First-principles data

Calculations on N_O near the a-HfO2/a-InGaZn4O7 interface (4.0 Å into the amorphous InGaZn4O7 from interface 2, at a site bonded to 1 Ga + 2 Zn, Fermi level at the VBM of amorphous InGaZn4O7, against N2 molecules and O2 molecules) with HISS (remark: one site in one model; includes a wider rearrangement of the stack; not converged with the cell's size; not checked against measurements) yield a formation energy (q = +4) of -4.31 eV.

With hybrid DFT (HSE06), we obtain for C_i near the Al2O3/4H-SiC(0001) interface (5.4 Å into the 4H-SiC from interface 2, the C face, (000-1), of 4H-SiC against Al2O3, bonded to 1 C + 2 Si at charge +2, bonded to 4 Si at charge -2, Fermi level at the VBM of 4H-SiC, against graphite) (remark: one site in one model; the defect moves or rebonds away from this site; its depth differs with its charge; not checked against measurements) a formation energy (q = -2) of 11.57 eV.

With r2SCAN+rVV10//rev-vdW-DF2, we obtain for AlH(CH3) adsorbed on Al-terminated RuAl(100) precovered with 1.9 tmm per nm² (1.07 nm² cell, tmm: trimethylenemethane) (remark: the same calculation in rev-vdW-DF2 missed its lab check on clean surfaces) an E_f relative to Al(s) and CH4(g) of 0.01 eV and a coverage-induced change in adsorption energy from the clean surface (positive if weaker) of -0.21 eV.

With rev-vdW-DF2, we obtain for CH3CH2C(O)CHCCCH adsorbed on Ir(100) (remark: this method missed its lab check) a formation energy relative to CH4(g), H2O(g) and H2(g) of 5.99 eV.

With r2SCAN+rVV10//rev-vdW-DF2, we obtain for CH2CH2I adsorbed on the Ru(0001) surface precovered with 2.9 × 10^14 CH2CHCH2/cm² (1.02 nm² surface supercell) (remark: the same calculation in rev-vdW-DF2 missed its lab check on clean surfaces; an adsorbed state may be short-lived) a formation energy relative to CH4(g), HI(g) and H2(g) of 0.91 eV.

With HISS, we obtain for the F_O defect in a-In-Ga-O (In/Ga = 3/1) (Fermi level at the conduction band edge, reference states ½F2 and ½O2, oxygen site with original nearest neighbors Ga (1.91 Å) and In (2.20, 2.21, 2.33 Å)) (remark: a learned potential made the glass; not checked against measurements; one site in one model; includes a lasting rearrangement of the glass) a defect formation energy, q = +1 of -0.43 eV.

Calculations on C on Si's site near the interface of nitrided SiO2 on the polar faces of 4H-SiC (5.6 Å into the amorphous SiO2 from interface 2, the C face, (000-1), of 4H-SiC against nitrided SiO2, at a site bonded to 4 O, Fermi level at the VBM of 4H-SiC, against graphite and Si) with DFT (r2SCAN) (remark: one site in one model; not checked against measurements) yield a formation energy (q = 0) of 7.28 eV.

Calculations on an interstitial O2 molecule in amorphous In-Ga-Zn oxide (In:Ga:Zn = 2:1:3) (at a site beside a void where it rests at charge 0 as a triplet O2 molecule, with O bonded to Zn at 2.36 Å, Zn at 2.43 Å, and O bonded to Zn at 2.20 Å, Fermi level at the conduction band minimum, against O2 gas) with hybrid DFT (HSE06) (remark: a learned potential made the glass; not checked against measurements, and a related check on crystals missed; without dispersion; one site in one model) yield a defect formation energy, q = -1 of 1.46 eV.

With RPBE//rev-vdW-DF2, we obtain for atomic C adsorbed on Ni-terminated δ-Ni2Si(100) (axes b < a < c) precovered with 5.7 CO per nm² (1.05 nm² surface supercell) (remark: the same calculation in rev-vdW-DF2 missed its lab check on clean surfaces) an energy of formation from CH4(g) and H2(g) of 3.35 eV and a coverage-induced change in adsorption energy from the clean surface (positive if weaker) of 0.54 eV.

Calculations on interstitial O in non-crystalline Ga-Zn oxide of metal ratio Ga:Zn = 2:1 (mean over 3 sites with 1 Ga + 3 Zn around the defect's anion, Fermi level at the conduction band minimum, against ½O2) with hybrid DFT (HSE06) (remark: a learned potential made the glass; not checked against measurements, and a related check on crystals missed) yield a defect formation energy, q = -2 of -2.16 eV.

With RPBE//rev-vdW-DF2, we obtain for SiH2I on Co/Si-terminated CoSi(100) with 3.4 preadsorbed CO per nm² (1.17 nm² surface supercell) (remark: the same calculation in rev-vdW-DF2 missed its lab check on clean surfaces) a formation energy relative to SiH4(g), HI(g) and H2(g) of -1.77 eV and a coverage-induced change in adsorption energy from the clean surface (positive if weaker) of 0.01 eV.

With rev-vdW-DF2, we obtain for SiH2CH3 on Si-terminated NbSi2(10-12) with 3.9 preadsorbed N(CH3)2 per nm² (1.53 nm² surface supercell) (remark: this method missed its lab check on clean surfaces; the surface itself rearranges) a formation energy relative to CH4(g), SiH4(g) and H2(g) of -0.36 eV and a coverage-induced change in adsorption energy from the clean surface (positive if weaker) of 0.49 eV.